NbOBrI, sheet, +3% biaxial strain in its plane | HSE06@PBE | calculated smallest valence-to-conduction band gap at the same k-point: 2.112 eV
GdAg3B [Pm-3m] | MACE-MPA-0 (machine-learned potential) | isotropic shear modulus μ (Hill approximation): 23.31 GPa | Young's modulus (Voigt–Reuss–Hill average): 63.43 GPa | elastic tensor component C11: 135.4 GPa | elastic tensor component C12: 45.81 GPa | elastic tensor component C44: 14.58 GPa | Poisson's ratio ν_H in the Hill approximation: 0.360
TaNbN2 [P-6m2], +4.5% uniaxial strain along [11-20] | PET-OMat-S (machine-learned potential) | atomic volume: 11.3 A^3/atom
WMoP2Br2 [P-6m2], on the lattice of WMoP2I2 | PBE+D3(BJ) | average DOS within approximately ±0.2 eV of the Fermi level: 1.065 states/eV per atom | spin polarisation near the Fermi level: 5.39 % | maximum spin magnetic moment on a single atom: 0.476 μ_B
hafnium phosphide [P6_3/mmc, hexagonal] | DFT (LDA) | average DOS within approximately ±0.2 eV of the Fermi level: 0.552 states/eV per atom | average v_F: 4.351 10⁵ m/s
PdPtGeSi [Pm], at 7.5 GPa | DFT (r2SCAN) | D(E_F): 0.230 states/eV per atom
In3BAs3Bi [Amm2] | DFT (PBEsol) | ρ_calc: 7.012 g/cm³ | average nearest-neighbor distance ⟨d_NN⟩: 2.487 angstrom | lattice parameter a: 3.259 angstrom | unit cell dimension b: 9.478 angstrom | cell length c: 12.10 angstrom | average nearest-neighbor distance at the 4-coordinate B site: 2.071 angstrom
ScAlN2 [R-3m] | DFT (r2SCAN) | lowest zone-centre optic mode frequency (negative when imaginary): 220.3 cm-1 | orientationally averaged electronic relative permittivity ε_r,∞: 7.135 | orientationally averaged refractive index in the long-wavelength limit: 2.671 | Δn (n_e − n_o): -0.027
cubic niobium carbide | SevenNet-l3i5 (machine-learned potential) (remark: without LO-TO splitting) | highest-frequency Γ mode without LO–TO splitting: 457 cm-1; vs experimental value: zone-centre TO phonon = 17 THz, or 567 cm⁻¹ (zone-centre optical mode, TO and LO not distinguished)
tetragonal zinc phosphide | DFT (PBEsol) (remark: doubtful: the gap is so narrow that the bands may be inverted) | electron effective mass m*: 0.15 m0
cubic strontium hafnate, 4 GPa | PET-MAD-S 1.6 (machine-learned potential) (remark: without LO-TO splitting) | highest-frequency Γ mode without LO–TO splitting: 620 cm-1
Bi4Se3Te3 [Pm], +1% biaxial strain in the (001) plane | hybrid DFT (HSE06) | calculated smallest valence-to-conduction band gap at the same k-point: 1.107 eV
intermetallic CoAl3 [Pm-3m, cubic] | EAM (force field) | atomic volume: 14.4 A^3/atom
MgSO [R3m, rhombohedral], +1.6% (0001) biaxial strain | hybrid DFT (HSE06) | calculated E_g: 0.76 eV
ordered MgZr0.5Ti0.5O3 [P4/mmm, tetragonal] | r2SCAN+rVV10 (remark: without LO-TO splitting) | highest-frequency Γ mode without LO–TO splitting: 917 cm-1
intermetallic Fe3Cu5 [P4mm, tetragonal] | MACE-MPA-0 (machine-learned potential) | isotropic shear modulus μ (Hill approximation): 44.43 GPa | Young's modulus (Voigt–Reuss–Hill average): 119.8 GPa | Poisson's ratio ν_H in the Hill approximation: 0.348